Simulation summary

crystal, case, method, remark, energy change on moving the solute from a substitutional site in bulk HfO2 to the most stable segregation site [eV]
Zr substituting for Hf at the (101) twin boundary in monoclinic HfO2, "charge 0, one solute atom per 0.82 nm²", DFT-HSE06, not checked against measurements, -0.04